DFT results

At the B3LYP level, Zn₆S₂Te₃Se in Cm shows a theoretical VBM–CBM gap of 1.73 eV.
At the DFT-r2SCAN level, Ti₂AlN in P6₃/mmc (uniaxial strain ∥ [11̄00]: +1%) shows a theoretical VBM–CBM gap of 0.00 eV. In the lab, unstrained Ti2AlN (MAX phase, P63/mmc) shows a band gap of 0 eV (a metal, no gap).
At the DFT-PBEsol level, Cu₂Sc₂SeSTe₂ in C2 (lattice parameters set to Cu₂Ga₂SeSTe₂ values) shows a theoretical VBM–CBM gap of 0.55 eV.
According to DFT-r2SCAN, Fe₂Ga₂S₅ in P3̄m1 (uniaxial strain ∥ [112̄0]: -1.2%) (remark: not the ground state; doubtful: the run may have ended in a false, metastable or unconverged electronic or spin state) has a theoretical VBM–CBM gap of 0.00 eV.
According to DFT (LDA), La5Ta2O12 in C2/m (remark: doubtful: a missing or small moment may come from starting with too little spin, or none) has a theoretical VBM–CBM gap of 0.00 eV.
At the DFT-HSE06 level, Ca4Pd in Pm-3m shows a theoretical VBM–CBM gap of 0.00 eV.
According to DFT-HSE06, HfZnCuAl in F-43m has a theoretical VBM–CBM gap of 0.00 eV.
At the LDA (VWN) level, B2 MgAg in Pm-3m shows a theoretical VBM–CBM gap of 0.00 eV. Measurements on it find a band gap of 0 eV (metallic, no gap).
At the B3PW91 level, ScAg3As2O8 in C2/m (+1% uniaxial strain along [010]) shows a theoretical VBM–CBM gap of 2.91 eV.
According to DFT-HSE06, GdCuO₂ in P6₃/mmc (1.5 GPa) has a theoretical VBM–CBM gap of 3.82 eV.
At the HISS level, MgBi₄O₈ in P1̄ (under biaxial strain of -2% in the (001) plane) shows a theoretical VBM–CBM gap of 2.74 eV.
At the DFT-HSE06 level, K3Sc3Se2STe3 in Cm (+0.8% uniaxial strain along [100]) shows a theoretical VBM–CBM gap of 1.66 eV.
According to HISS, Cu₂SnS₃ in Imm2 (under biaxial strain of -1% in the (001) plane) (remark: doubtful) has a theoretical VBM–CBM gap of 1.19 eV.
At the DFT (LDA) level, RbKH2Cl4 in I422 shows a theoretical VBM–CBM gap of 5.07 eV.
According to WC, CdZn₃S₃Se in Pmm2 has a theoretical VBM–CBM gap of 1.58 eV.
According to rev-vdW-DF2, Zr₅Te in C2/m has a theoretical VBM–CBM gap of 0.00 eV.